First-principles data

When löllingite-type RuAs2 is calculated with DFT (r2SCAN), the D_calc is 8.24 g/cm^3, the E_hull (compound itself excluded from the hull) is -139 meV per atom and the E_coh is 4.46 eV/atom. When it is measured, the density is 8.25 g/cm³ (marcasite, from X-ray cell).
When tetragonal MgCd2ZnS4 in #82 is calculated with DFT (r2SCAN), the magnetic moment per atom is 0.00 μB/atom.
We ran DFT (r2SCAN) on LuZrAl2 in R3m and found that its cell volume per atom is 20.2 Å³ per atom.
When rhombohedral KNiMn3O8 in #166 (double counting: following, kelvin: 600) is calculated with PBEsol+DMFT at 600 K, the proportion of states on the magnetic ions at that gap's poorer edge is 0.0 %.
When orthorhombic NiMnF4 in #65 is calculated with hybrid DFT (HSE06), the maximum on-site magnetic moment is 4.27 μ_B and the volume magnetization μ0M is 0.48 T.
When Cs4PtCrSe4 in Pmmn is calculated with DFT-PBE, the maximum on-site magnetic moment is 3.38 μ_B, the volume magnetization μ0M is 0.00 T and the energy of the lowest non-ferromagnetic order relative to the ferromagnetic state is -9.9 meV per magnetic atom.
When AgCo2GaSe4 in Pmn21 is calculated with r2SCAN+rVV10, the D_calc is 5.61 g/cm^3, the E_hull (compound itself excluded from the hull) is 24 meV per atom and the E_coh is 3.76 eV/atom.
When orthorhombic BaCuO2 in #63 is calculated with r2SCAN+rVV10, the energy of the lowest non-ferromagnetic order relative to the ferromagnetic state is -6 meV per magnetic atom.
When orthorhombic MnCo4Ga in #65 is calculated with DFT (r2SCAN), the heat of formation is -0.15 eV/atom.
When orthorhombic CuF2 in #33 is calculated with r2SCAN+rVV10, the largest altermagnetic splitting between spin-up and spin-down bands is 0.14 eV, the average altermagnetic spin splitting is 0.019 eV and the energy gain of the most stable altermagnetic configuration over the lowest non-altermagnetic one is 3.5 meV per magnetic atom.
We ran hybrid DFT (HSE06) on orthorhombic Ba4ZrSnO8 in #65 and found that its theoretical band gap is 4.98 eV.
When tetragonal LuScCo4Al2 in #123 is calculated with DFT (r2SCAN), the magnetic moment per atom is 0.00 μB/atom.
We ran DFT (r2SCAN) on cubic MgSiF6 in #225 and found that its cell volume per atom is 12.2 Å³ per atom.
We ran PET-OMATPES on monoclinic Li2MnO3 (remark: or higher) and found that its temperature of full disorder is 4000 K.
When orthorhombic Ag2BaSnS4 in #23 is calculated with DFT-PBE, the heat of formation is -0.78 eV/atom.
When cubic Eu3SbN in #221 is calculated with DFT (r2SCAN), the maximum on-site magnetic moment is 6.66 μ_B, the volume magnetization μ0M is 1.94 T, the abs(P(EF)) is 95 % and the energy of the lowest non-ferromagnetic order relative to the ferromagnetic state is 47 meV per magnetic atom.